NbV in Cmmm, no. 65, +1.5% shear, axes [100] and [001] / GGA-PBEsol (remark: without LO-TO splitting) / highest zone-center phonon 228 cm-1